Simulation summary

compound & case & method & remark & result \\
\hline
silicon (100) surface in the 2×1 reconstruction with one chlorine atom at each end of every dimer & etch step (*O)2(*SiCl)SiCl + HCl(g) → (*O)(*SiCl)SiCl2 + *OH (HCl breaking the Si-O back bond; O inserted in two of its back bonds), supercell cross-section 1.18 nm² & HSE06-D3(BJ)//r²SCAN+rVV10 with a CCSD(T) cluster correction & r2SCAN+rVV10 missed its lab check on barriers & Ea (from the adsorbed state) 1.79 eV; TS energy relative to isolated reactants 1.63 eV; reverse barrier height 1.17 eV; overall activation energy (maximum energy increase from any state to any subsequent state) 1.79 eV \\
clean TiN(100) surface & reaction [C6H6N]* + Ru(PhEt)(Et-chd) → [C6H6N]Ru(PhEt)* + Et-chd (Ru(PhEt)(Et-chd) = (1-ethyl-1,4-cyclohexadiene)(ethylbenzene)ruthenium) at a full inhibitor layer of aniline (bound by aniline → C6H6N* + ½ H2; 4.5 per nm²), less one molecule per cell,, simulation cell cross-section 1.78 nm² & rev-vdW-DF2//r²SCAN+rVV10 & not checked against measurements; from a constrained structure, not a true saddle; its electronic state is in doubt & activation barrier relative to the adsorbed state 2.62 eV \\
H-covered Ge(110) & reaction SiH2Cl2(g) + H* → SiH2Cl* + HCl(g) (exchange with a surface group; the two bonds swap partners) at a surface Ge atom, 1.36 nm² cell & ωB97M-V//r²SCAN+rVV10 with a CCSD(T) cluster correction & not checked against measurements & Ea from the adsorbed state 2.48 eV; ETS relative to separated reactants 2.18 eV; barrier for the back reaction of the adsorbed products 1.82 eV; energetic span δE, max(Ej − Ei) with state j after state i, desorption included 2.48 eV \\
4H-SiC(0001), with one OH on each top Si atom & reaction OH* + BuSH → SBu* + H2O (BuSH = butanethiol), 0.98 nm² cell & r²SCAN+rVV10 & this method missed its lab check on barriers; a higher saddle may lie on the way; on the hexagonally stacked one of this polytype's two terraces & activation barrier relative to the adsorbed state 3.19 eV; ETS relative to the separated reactants 2.66 eV \\
hydroxylated alpha-Al2O3 (0001) surface with 15.3 bridging OH groups per square nanometre & reaction O-SiMe3* + TiCl4 → O-TiCl3* + SiMe3Cl (inhibitor's displacement; following O-H* + SiMe3(NMe2) → O-SiMe3* + HNMe2; the grafted Si is bonded to one O of the surface), periodic surface cell, 1.37 nm² & HSE06-D3(BJ)//r²SCAN+rVV10 & not checked against measurements; other bonds change too & Ea from the adsorbed state 1.17 eV; ETS relative to separated reactants 0.40 eV; barrier for the back reaction of the adsorbed products 0.86 eV; energetic span δE, max(Ej − Ei) with state j after state i, desorption included 1.17 eV \\
amorphous SiO2 with an OH coverage of 4.1 nm⁻² & etch step (*O)SiF3 + HF(g) → *OH + SiF4(g) (HF breaking the last Si-O back bond, with a neighbouring group of the surface as the proton's relay; once the site has reacted with 1 HF), initial bond lengths at one Si site: Si–F 1.56, 1.57, 1.57 Å, Si–O 1.59 Å, cell area 1.45 nm² & ωB97M-V//r²SCAN+rVV10 with a CCSD(T) cluster correction & r2SCAN+rVV10 missed its lab check on barriers; a higher saddle may lie on the way; a lower path may exist; one patch of a glass that a learned potential made; one site of one small amorphous model; the saddle covers only a later part of the step; the surface is metastable, as it has a lower form & Ea from the adsorbed state 2.61 eV; transition state energy with respect to the separated reactants 1.94 eV \\
β-Si3N4(0001) surface with 6.0 NH2 and 6.0 NH groups per nm² & etch step (*N)SiF3 + HCOOH(g) → *NH + SiF3(OCHO)(g) (HCOOH breaking the last Si-N back bond; once the site has reacted with 2 HF), 1.50 nm^2 surface supercell & RPBE//r²SCAN+rVV10 & r2SCAN+rVV10 missed its lab check on barriers & Ea from the adsorbed state 1.04 eV; transition state energy with respect to the separated reactants 0.87 eV; Ea,reverse relative to an intermediate 1.16 eV; highest overall barrier between any state and a later state, with the desorption step counted 1.04 eV \\
pristine Cu(111) & reaction FC6H4NH2 → C6H5FN* + H* (by N-H scission), simulation cell cross-section 0.88 nm² & RPBE//r²SCAN+rVV10 & r2SCAN+rVV10 missed its lab check on barriers & activation barrier relative to the adsorbed state 2.00 eV; ETS relative to the separated reactants 2.42 eV \\
Si(001)-(2×1):H surface, apart from the reacting sites & reaction H2O(g) → OH* + H* (dissociative adsorption; OH goes to the Si atom and H to the Ge atom) at the two atoms of one dimer (bare Si and bare Ge), periodic surface cell, 2.36 nm² & RPBE//r²SCAN+rVV10 & r2SCAN+rVV10 missed its lab check on barriers & Ea from the adsorbed state 0.43 eV; ETS relative to separated reactants 0.09 eV; activation energy of the reverse reaction 1.86 eV \\
bare Mo(110) & reaction SiCl4 → SiCl3* + Cl* (dissociative adsorption), 1.12 nm² cell & rev-vdW-DF2//r²SCAN+rVV10 & r2SCAN+rVV10 missed its lab check on barriers & Ea from the adsorbed state 0.05 eV; ETS relative to separated reactants -0.60 eV; overall activation energy, largest rise from any state to a later one 0.05 eV \\
amorphous InGaZnO4 with 6.9 OH/nm² & reaction O-Ti(NMe2)3* + H2O → O-Ti(NMe2)2(OH)* + HNMe2 (co-reactant's ligand exchange; following O-H* + Ti(NMe2)4 → O-Ti(NMe2)3* + HNMe2; the grafted Ti is bonded to two O of the surface), periodic surface cell, 1.16 nm² & RPBE//r²SCAN+rVV10 & r2SCAN+rVV10 missed its lab check on barriers; a higher saddle may lie on the way; one patch of a glass that a learned potential made & Ea from the adsorbed state 0.82 eV; ETS relative to separated reactants 0.46 eV; barrier for the back reaction out of an intermediate 0.70 eV; energetic span δE, max(Ej − Ei) with state j after state i, desorption included 0.82 eV \\
amorphous HfO2 with 6.7 OH per nm² & reaction O-H* + RuO4 → O-RuO3(OH)*, 1.19 nm² cell & r²SCAN+rVV10 & this method missed its lab check on barriers; a structure isn't fully relaxed; one patch of a glass that a learned potential made & activation barrier relative to the adsorbed state 1.33 eV \\